Computed values

## Sn2Ag3Au4 (space group C2/m, no. 12), (100) facet, thickness t = 8.7 Å
SG4 results
remark: doubtful: the cells may differ in a second way, such as a distortion that only some of them made, so their differences needn't come from the stated change
electronic density of states near the Fermi level (within about 0.2 eV): 0.279 states/eV per atom

## Ga4In2N5As (space group P3, no. 143), neutral In self-interstitial (In_i), supercell size: 36 atoms, reference: pure elements
mBEEF results
remark: doubtful: it includes the strain energy of another functional's geometry
ΔEf: 7.7 eV

## α-PbO2, Fe on the Pb site (Fe_Pb), with 12.5% iron
PBEsol+DMFT results
largest paramagnetic-state d-shell local moment at long times: 3.238 μB
max. instantaneous d moment: 3.456 μB

## CdCu2GeSe4 (space group Pmn21, no. 31), (010) facet, thickness t = 13.7 Å
SOGGA results
electron affinity (EA): 4.5 eV

## FeB-type LaSi, (001) facet, thickness t = 9.0 Å
r2SCAN results
surface energy σ: 1.2 J/m²

## Rh3TiHf2 (space group P4/mmm, no. 123), (110) facet, thickness t = 8.7 Å
r²SCAN+SOC results
electronic density of states near the Fermi level (within about 0.2 eV): 0.645 states/eV per atom

## FeYF6 (space group C2/m, no. 12)
PBEsol results
mean atomic volume: 14 Å³ per atom

## WP2 (space group C2/m)
PBEsol results
remark: doubtful: the average over energy may be far from the value at the Fermi level itself, and can even change the other way
electronic density of states near the Fermi level (within about 0.4 eV): 0.305 states/eV per atom

## Li2KAs (space group R-3m, no. 166)
PET-OMat-S (machine-learned potential) results
lowest zone-center optical phonon frequency (negative if imaginary): 66.89 1/cm

## SnFeNbLi (space group F-43m, no. 216), (110) facet, thickness t = 8.6 Å
r2SCAN results
maximum site-projected spin moment: 2.491 μB

## V2TiSi6 (space group C222, no. 21), Cr on the vanadium site (Cr_V), 1-in-8 replacement
r²SCAN+rVV10 results
remark: doubtful: it includes the strain energy of another functional's geometry
substitutional energy: 0.9 eV

## ordered ZnGe0.5Si0.5N2 (space group I-4, no. 82), Bi on the Ge site (Bi_Ge), 1-in-4 replacement
PBEsol results
remark: doubtful: the moment doesn't fit the electron count, so bands are partly filled on this k-mesh
total spin moment per cell: 0.777 μB
maximum site-projected spin moment: 0.118 μB

## ZrY14La (space group P4/mmm, no. 123), neutral Zr self-interstitial (Zr_i), 32 atoms per supercell
mTASK results
electronic density of states near the Fermi level (within about 0.4 eV): 1.216 states/eV per atom

## 1T-NbSe2 (space group P-3m1, no. 164), vanadium on the Nb site, 1-in-9 replacement
PBEsol results
remark: doubtful
total spin moment per cell: 1.745 μB

## Zn2Al2Au2Sc3 (space group Cm, no. 8)
MACE-MPA-0 (machine-learned potential) results
B0: 83 GPa

## CdMg2Se3 (space group Cc, no. 9), As on the Se site (As_Se) (site 2 of 3), 1-in-18 replacement
PBEsol results
total spin moment per cell: 1 μB
maximum site-projected spin moment: 0.329 μB